Relaxed structures from a DFT study of N2H4 adsorbed on Ir(111) precovered with 2.9 PF3 per nm²

They can include metastable forms and reference structures, such as a clean host or a free molecule. Learned potentials proposed many of the starting structures, and made any amorphous part.

A slab (F9H4Ir96N2P3), relaxed in rev-vdW-DF2 with the first 64 atoms held:
114
Lattice="10.9144 0 0 -5.4572 9.4522 0 0 0 27.5" pbc="T T F"
Ir 1.364 0.788 6
Ir 4.093 0.788 6
Ir 6.822 0.788 6
Ir 9.55 0.788 6
Ir 0 3.151 6
Ir 2.729 3.151 6
Ir 5.457 3.151 6
Ir 8.186 3.151 6
Ir -1.364 5.514 6
Ir 1.364 5.514 6
Ir 4.093 5.514 6
Ir 6.822 5.514 6
Ir -2.729 7.877 6
Ir 0 7.877 6
Ir 2.729 7.877 6
Ir 5.457 7.877 6
Ir 0 0 8.228
Ir 2.729 0 8.228
Ir 5.457 0 8.228
Ir 8.186 0 8.228
Ir -1.364 2.363 8.228
Ir 1.364 2.363 8.228
Ir 4.093 2.363 8.228
Ir 6.822 2.363 8.228
Ir -2.729 4.726 8.228
Ir 0 4.726 8.228
Ir 2.729 4.726 8.228
Ir 5.457 4.726 8.228
Ir -4.093 7.089 8.228
Ir -1.364 7.089 8.228
Ir 1.364 7.089 8.228
Ir 4.093 7.089 8.228
Ir 0 1.575 10.456
Ir 2.729 1.575 10.456
Ir 5.457 1.575 10.456
Ir 8.186 1.575 10.456
Ir -1.364 3.938 10.456
Ir 1.364 3.938 10.456
Ir 4.093 3.938 10.456
Ir 6.822 3.938 10.456
Ir -2.729 6.301 10.456
Ir 0 6.301 10.456
Ir 2.729 6.301 10.456
Ir 5.457 6.301 10.456
Ir -4.093 8.665 10.456
Ir -1.364 8.665 10.456
Ir 1.364 8.665 10.456
Ir 4.093 8.665 10.456
Ir 1.364 0.788 12.684
Ir 4.093 0.788 12.684
Ir 6.822 0.788 12.684
Ir 9.55 0.788 12.684
Ir 0 3.151 12.684
Ir 2.729 3.151 12.684
Ir 5.457 3.151 12.684
Ir 8.186 3.151 12.684
Ir -1.364 5.514 12.684
Ir 1.364 5.514 12.684
Ir 4.093 5.514 12.684
Ir 6.822 5.514 12.684
Ir -2.729 7.877 12.684
Ir 0 7.877 12.684
Ir 2.729 7.877 12.684
Ir 5.457 7.877 12.684
Ir 8.202 0.002 14.944
Ir 9.546 2.348 14.915
Ir 1.366 2.372 14.913
Ir 4.104 2.361 14.885
Ir 6.834 2.35 14.905
Ir -2.714 4.724 14.894
Ir 0.011 4.712 14.911
Ir 2.722 4.713 14.901
Ir 5.461 4.741 14.922
Ir -4.093 7.087 14.9
Ir -1.359 7.101 14.908
Ir 1.366 7.093 14.88
Ir 4.088 7.081 14.888
Ir -2.712 9.447 14.892
Ir 0.001 9.444 14.913
Ir 5.452 9.45 14.912
Ir 2.705 6.295 17.047
Ir -4.062 8.679 17.044
Ir 0.032 1.563 17.067
Ir 2.76 1.57 17.062
Ir 5.453 1.588 17.069
Ir -1.367 3.949 17.07
Ir 4.125 3.921 17.067
Ir 6.832 3.948 17.068
Ir -2.712 6.283 17.068
Ir 0.019 6.294 17.066
Ir 5.474 6.29 17.137
Ir 1.377 8.631 17.066
Ir 4.13 8.631 17.158
Ir 8.196 1.585 17.31
Ir 1.387 3.928 17.31
Ir -1.343 8.655 17.317
N 5.203 6.79 19.206
N 4.444 8.067 19.227
P 8.164 1.61 19.441
P 1.438 3.973 19.448
P -1.424 8.619 19.453
H 4.657 6.068 19.697
H 6.107 6.934 19.677
H 3.547 7.909 19.707
H 4.992 8.772 19.741
F 7.51 0.389 20.234
F 9.541 1.576 20.248
F 2.492 4.913 20.199
F -2.767 8.169 20.198
F 4.264 0.485 20.288
F 1.755 2.663 20.27
F 7.485 2.764 20.273
F 0.175 4.428 20.275
F -0.45 7.688 20.274

A slab (F9H4Ir96N2P3), relaxed in rev-vdW-DF2 with the first 64 atoms held:
114
Lattice="10.9144 0 0 -5.4572 9.4522 0 0 0 27.5" pbc="T T F"
Ir 1.364 0.788 6
Ir 4.093 0.788 6
Ir 6.822 0.788 6
Ir 9.55 0.788 6
Ir 0 3.151 6
Ir 2.729 3.151 6
Ir 5.457 3.151 6
Ir 8.186 3.151 6
Ir -1.364 5.514 6
Ir 1.364 5.514 6
Ir 4.093 5.514 6
Ir 6.822 5.514 6
Ir -2.729 7.877 6
Ir 0 7.877 6
Ir 2.729 7.877 6
Ir 5.457 7.877 6
Ir 0 0 8.228
Ir 2.729 0 8.228
Ir 5.457 0 8.228
Ir 8.186 0 8.228
Ir -1.364 2.363 8.228
Ir 1.364 2.363 8.228
Ir 4.093 2.363 8.228
Ir 6.822 2.363 8.228
Ir -2.729 4.726 8.228
Ir 0 4.726 8.228
Ir 2.729 4.726 8.228
Ir 5.457 4.726 8.228
Ir -4.093 7.089 8.228
Ir -1.364 7.089 8.228
Ir 1.364 7.089 8.228
Ir 4.093 7.089 8.228
Ir 0 1.575 10.456
Ir 2.729 1.575 10.456
Ir 5.457 1.575 10.456
Ir 8.186 1.575 10.456
Ir -1.364 3.938 10.456
Ir 1.364 3.938 10.456
Ir 4.093 3.938 10.456
Ir 6.822 3.938 10.456
Ir -2.729 6.301 10.456
Ir 0 6.301 10.456
Ir 2.729 6.301 10.456
Ir 5.457 6.301 10.456
Ir -4.093 8.665 10.456
Ir -1.364 8.665 10.456
Ir 1.364 8.665 10.456
Ir 4.093 8.665 10.456
Ir 1.364 0.788 12.684
Ir 4.093 0.788 12.684
Ir 6.822 0.788 12.684
Ir 9.55 0.788 12.684
Ir 0 3.151 12.684
Ir 2.729 3.151 12.684
Ir 5.457 3.151 12.684
Ir 8.186 3.151 12.684
Ir -1.364 5.514 12.684
Ir 1.364 5.514 12.684
Ir 4.093 5.514 12.684
Ir 6.822 5.514 12.684
Ir -2.729 7.877 12.684
Ir 0 7.877 12.684
Ir 2.729 7.877 12.684
Ir 5.457 7.877 12.684
Ir 5.464 0.01 14.913
Ir 1.369 2.364 14.908
Ir 4.105 2.357 14.906
Ir 6.816 2.354 14.912
Ir 9.551 2.359 14.894
Ir -2.726 4.736 14.905
Ir 0.007 4.723 14.911
Ir 2.725 4.717 14.913
Ir 5.463 4.726 14.89
Ir -4.081 7.082 14.911
Ir -1.37 7.082 14.905
Ir 1.367 7.091 14.895
Ir 4.102 7.101 14.909
Ir -2.723 9.445 14.889
Ir 2.74 9.446 14.908
Ir 5.454 9.439 14.905
Ir 0.01 1.577 17.065
Ir 2.726 1.553 17.062
Ir 8.209 1.589 17.065
Ir -1.359 3.911 17.063
Ir 6.827 3.94 17.063
Ir 4.111 3.951 17.07
Ir 0.027 6.309 17.07
Ir 2.734 6.291 17.06
Ir 5.458 6.276 17.07
Ir 1.369 8.636 17.07
Ir -4.065 8.676 17.065
Ir -1.358 8.662 17.063
Ir 1.371 3.933 17.183
Ir 5.463 1.573 17.301
Ir -2.716 6.295 17.31
Ir 4.103 8.662 17.309
N 1.352 3.885 19.328
P 5.433 1.604 19.448
P -2.656 6.274 19.455
P 4.143 8.713 19.453
H 1.822 3.017 19.618
H 0.371 3.802 19.623
H 2.907 5.042 19.785
H 1.468 5.816 19.799
N 1.933 4.951 20.108
F 8.931 0.462 20.225
F 4.114 2.06 20.205
F 6.436 2.527 20.237
F -1.596 5.359 20.203
F -2.355 7.601 20.246
F 5.523 8.726 20.217
F 5.679 0.278 20.261
F 6.993 5.82 20.274
F 3.47 7.547 20.283

A slab (F9H4Ir96N2P3), relaxed in rev-vdW-DF2 with the first 64 atoms held:
114
Lattice="10.9144 0 0 -5.4572 9.4522 0 0 0 27.5" pbc="T T F"
Ir 1.364 0.788 6
Ir 4.093 0.788 6
Ir 6.822 0.788 6
Ir 9.55 0.788 6
Ir 0 3.151 6
Ir 2.729 3.151 6
Ir 5.457 3.151 6
Ir 8.186 3.151 6
Ir -1.364 5.514 6
Ir 1.364 5.514 6
Ir 4.093 5.514 6
Ir 6.822 5.514 6
Ir -2.729 7.877 6
Ir 0 7.877 6
Ir 2.729 7.877 6
Ir 5.457 7.877 6
Ir 0 0 8.228
Ir 2.729 0 8.228
Ir 5.457 0 8.228
Ir 8.186 0 8.228
Ir -1.364 2.363 8.228
Ir 1.364 2.363 8.228
Ir 4.093 2.363 8.228
Ir 6.822 2.363 8.228
Ir -2.729 4.726 8.228
Ir 0 4.726 8.228
Ir 2.729 4.726 8.228
Ir 5.457 4.726 8.228
Ir -4.093 7.089 8.228
Ir -1.364 7.089 8.228
Ir 1.364 7.089 8.228
Ir 4.093 7.089 8.228
Ir 0 1.575 10.456
Ir 2.729 1.575 10.456
Ir 5.457 1.575 10.456
Ir 8.186 1.575 10.456
Ir -1.364 3.938 10.456
Ir 1.364 3.938 10.456
Ir 4.093 3.938 10.456
Ir 6.822 3.938 10.456
Ir -2.729 6.301 10.456
Ir 0 6.301 10.456
Ir 2.729 6.301 10.456
Ir 5.457 6.301 10.456
Ir -4.093 8.665 10.456
Ir -1.364 8.665 10.456
Ir 1.364 8.665 10.456
Ir 4.093 8.665 10.456
Ir 1.364 0.788 12.684
Ir 4.093 0.788 12.684
Ir 6.822 0.788 12.684
Ir 9.55 0.788 12.684
Ir 0 3.151 12.684
Ir 2.729 3.151 12.684
Ir 5.457 3.151 12.684
Ir 8.186 3.151 12.684
Ir -1.364 5.514 12.684
Ir 1.364 5.514 12.684
Ir 4.093 5.514 12.684
Ir 6.822 5.514 12.684
Ir -2.729 7.877 12.684
Ir 0 7.877 12.684
Ir 2.729 7.877 12.684
Ir 5.457 7.877 12.684
Ir -1.358 2.366 14.886
Ir 1.372 2.375 14.911
Ir 4.105 2.365 14.881
Ir 6.827 2.369 14.909
Ir 0.007 4.719 14.913
Ir 2.728 4.712 14.905
Ir 5.471 4.733 14.944
Ir 8.18 4.72 14.918
Ir -1.363 7.096 14.911
Ir 1.361 7.085 14.875
Ir 4.09 7.076 14.888
Ir 6.82 7.075 14.904
Ir -5.454 9.448 14.908
Ir -2.712 9.45 14.895
Ir -0.005 9.446 14.912
Ir 2.742 9.444 14.927
Ir 2.698 6.3 17.047
Ir -4.064 8.68 17.043
Ir 0.003 1.571 17.073
Ir 2.755 1.57 17.065
Ir 5.462 1.575 17.07
Ir 8.215 1.556 17.068
Ir -1.348 3.921 17.071
Ir 4.101 3.915 17.065
Ir -2.709 6.303 17.067
Ir 0.019 6.298 17.063
Ir 5.459 6.32 17.149
Ir 1.387 8.652 17.072
Ir 4.106 8.659 17.148
Ir 1.383 3.926 17.316
Ir 6.846 3.917 17.316
Ir -1.344 8.659 17.315
N 5.142 6.864 19.227
N 4.41 8.157 19.209
P 6.873 3.864 19.446
P 1.416 3.967 19.453
P -1.411 8.642 19.452
H 4.564 6.164 19.714
H 6.03 6.995 19.732
H 3.511 8.041 19.698
H 4.98 8.871 19.683
F 5.498 3.906 20.249
F 2.403 4.963 20.215
F 7.547 5.063 20.25
F -2.777 8.314 20.211
F 4.401 0.489 20.274
F 1.8 2.672 20.271
F 7.535 2.688 20.26
F 0.119 4.338 20.27
F -0.508 7.638 20.271

A slab (F9H4Ir96N2P3), relaxed in rev-vdW-DF2 with the first 64 atoms held:
114
Lattice="10.9144 0 0 -5.4572 9.4522 0 0 0 27.5" pbc="T T F"
Ir 1.364 0.788 6
Ir 4.093 0.788 6
Ir 6.822 0.788 6
Ir 9.55 0.788 6
Ir 0 3.151 6
Ir 2.729 3.151 6
Ir 5.457 3.151 6
Ir 8.186 3.151 6
Ir -1.364 5.514 6
Ir 1.364 5.514 6
Ir 4.093 5.514 6
Ir 6.822 5.514 6
Ir -2.729 7.877 6
Ir 0 7.877 6
Ir 2.729 7.877 6
Ir 5.457 7.877 6
Ir 0 0 8.228
Ir 2.729 0 8.228
Ir 5.457 0 8.228
Ir 8.186 0 8.228
Ir -1.364 2.363 8.228
Ir 1.364 2.363 8.228
Ir 4.093 2.363 8.228
Ir 6.822 2.363 8.228
Ir -2.729 4.726 8.228
Ir 0 4.726 8.228
Ir 2.729 4.726 8.228
Ir 5.457 4.726 8.228
Ir -4.093 7.089 8.228
Ir -1.364 7.089 8.228
Ir 1.364 7.089 8.228
Ir 4.093 7.089 8.228
Ir 0 1.575 10.456
Ir 2.729 1.575 10.456
Ir 5.457 1.575 10.456
Ir 8.186 1.575 10.456
Ir -1.364 3.938 10.456
Ir 1.364 3.938 10.456
Ir 4.093 3.938 10.456
Ir 6.822 3.938 10.456
Ir -2.729 6.301 10.456
Ir 0 6.301 10.456
Ir 2.729 6.301 10.456
Ir 5.457 6.301 10.456
Ir -4.093 8.665 10.456
Ir -1.364 8.665 10.456
Ir 1.364 8.665 10.456
Ir 4.093 8.665 10.456
Ir 1.364 0.788 12.684
Ir 4.093 0.788 12.684
Ir 6.822 0.788 12.684
Ir 9.55 0.788 12.684
Ir 0 3.151 12.684
Ir 2.729 3.151 12.684
Ir 5.457 3.151 12.684
Ir 8.186 3.151 12.684
Ir -1.364 5.514 12.684
Ir 1.364 5.514 12.684
Ir 4.093 5.514 12.684
Ir 6.822 5.514 12.684
Ir -2.729 7.877 12.684
Ir 0 7.877 12.684
Ir 2.729 7.877 12.684
Ir 5.457 7.877 12.684
Ir 0.006 0.013 14.919
Ir 8.195 0.014 14.924
Ir 9.556 2.345 14.941
Ir 1.36 2.356 14.901
Ir 4.085 2.363 14.879
Ir 6.82 2.354 14.885
Ir 0.009 4.723 14.879
Ir 2.735 4.739 14.904
Ir 5.472 4.719 14.916
Ir 8.188 4.715 14.91
Ir -4.088 7.093 14.895
Ir -1.354 7.101 14.905
Ir 1.381 7.087 14.902
Ir 4.089 7.087 14.912
Ir -2.719 9.443 14.908
Ir -0.001 9.434 14.898
Ir 5.423 1.568 17.028
Ir 2.76 1.586 17.057
Ir 1.373 3.94 17.058
Ir 4.103 3.914 17.065
Ir 6.825 3.938 17.142
Ir -1.327 3.971 17.058
Ir -2.72 6.292 17.068
Ir 0.011 6.274 17.061
Ir 5.489 6.303 17.07
Ir -4.089 8.629 17.071
Ir 1.383 8.666 17.063
Ir 4.104 8.653 17.073
Ir 8.166 1.573 17.159
Ir 0.029 1.573 17.319
Ir 2.744 6.293 17.312
Ir -1.351 8.651 17.314
N 7.656 2.051 19.223
N 7.13 3.434 19.206
P 0.279 1.571 19.439
P -1.26 8.625 19.449
H 6.885 1.425 19.495
P 2.782 6.266 19.454
H 7.858 4.054 19.589
H 6.277 3.497 19.779
H 8.417 1.995 19.913
F 1.629 1.975 20.142
F 5.045 0.289 20.225
F 4.086 5.796 20.221
F -0.649 7.386 20.215
F -0.012 0.266 20.281
F -0.654 2.535 20.338
F 1.759 5.372 20.255
F 2.557 7.605 20.268
F -2.568 8.758 20.32

A slab (F9Ir96P3), relaxed in rev-vdW-DF2 with the first 64 atoms held:
108
Lattice="10.9144 0 0 -5.4572 9.4522 0 0 0 27.5" pbc="T T F"
Ir 1.364 0.788 6
Ir 4.093 0.788 6
Ir 6.822 0.788 6
Ir 9.55 0.788 6
Ir 0 3.151 6
Ir 2.729 3.151 6
Ir 5.457 3.151 6
Ir 8.186 3.151 6
Ir -1.364 5.514 6
Ir 1.364 5.514 6
Ir 4.093 5.514 6
Ir 6.822 5.514 6
Ir -2.729 7.877 6
Ir 0 7.877 6
Ir 2.729 7.877 6
Ir 5.457 7.877 6
Ir 0 0 8.228
Ir 2.729 0 8.228
Ir 5.457 0 8.228
Ir 8.186 0 8.228
Ir -1.364 2.363 8.228
Ir 1.364 2.363 8.228
Ir 4.093 2.363 8.228
Ir 6.822 2.363 8.228
Ir -2.729 4.726 8.228
Ir 0 4.726 8.228
Ir 2.729 4.726 8.228
Ir 5.457 4.726 8.228
Ir -4.093 7.089 8.228
Ir -1.364 7.089 8.228
Ir 1.364 7.089 8.228
Ir 4.093 7.089 8.228
Ir 0 1.575 10.456
Ir 2.729 1.575 10.456
Ir 5.457 1.575 10.456
Ir 8.186 1.575 10.456
Ir -1.364 3.938 10.456
Ir 1.364 3.938 10.456
Ir 4.093 3.938 10.456
Ir 6.822 3.938 10.456
Ir -2.729 6.301 10.456
Ir 0 6.301 10.456
Ir 2.729 6.301 10.456
Ir 5.457 6.301 10.456
Ir -4.093 8.665 10.456
Ir -1.364 8.665 10.456
Ir 1.364 8.665 10.456
Ir 4.093 8.665 10.456
Ir 1.364 0.788 12.684
Ir 4.093 0.788 12.684
Ir 6.822 0.788 12.684
Ir 9.55 0.788 12.684
Ir 0 3.151 12.684
Ir 2.729 3.151 12.684
Ir 5.457 3.151 12.684
Ir 8.186 3.151 12.684
Ir -1.364 5.514 12.684
Ir 1.364 5.514 12.684
Ir 4.093 5.514 12.684
Ir 6.822 5.514 12.684
Ir -2.729 7.877 12.684
Ir 0 7.877 12.684
Ir 2.729 7.877 12.684
Ir 5.457 7.877 12.684
Ir 0.013 0.004 14.896
Ir 8.18 0.003 14.899
Ir -1.36 2.369 14.887
Ir 1.372 2.374 14.914
Ir 4.099 2.36 14.886
Ir 6.823 2.373 14.912
Ir 0.009 4.721 14.915
Ir 2.723 4.713 14.914
Ir 5.468 4.716 14.913
Ir 8.184 4.72 14.916
Ir -4.08 7.082 14.888
Ir -1.36 7.094 14.916
Ir 1.362 7.083 14.887
Ir 4.096 7.076 14.897
Ir -2.713 9.449 14.912
Ir -0.007 9.446 14.914
Ir 8.213 1.546 17.069
Ir -0.006 1.556 17.074
Ir 2.749 1.566 17.069
Ir 5.462 1.576 17.071
Ir -1.353 3.922 17.068
Ir 4.105 3.926 17.069
Ir -2.73 6.306 17.067
Ir 0.023 6.295 17.068
Ir 2.744 6.318 17.069
Ir 5.46 6.316 17.073
Ir -4.106 8.656 17.068
Ir 1.402 8.656 17.073
Ir 4.109 8.656 17.076
Ir 1.378 3.929 17.303
Ir 6.835 3.932 17.303
Ir -1.349 8.656 17.304
P 1.375 3.93 19.457
P 6.841 3.932 19.458
P -1.346 8.65 19.458
F 4.784 0.392 20.227
F 2.011 2.715 20.225
F 7.507 2.734 20.224
F 0.005 3.985 20.225
F 5.473 3.956 20.23
F 2.108 5.087 20.226
F 7.551 5.107 20.223
F -0.643 7.47 20.221
F -2.713 8.631 20.23
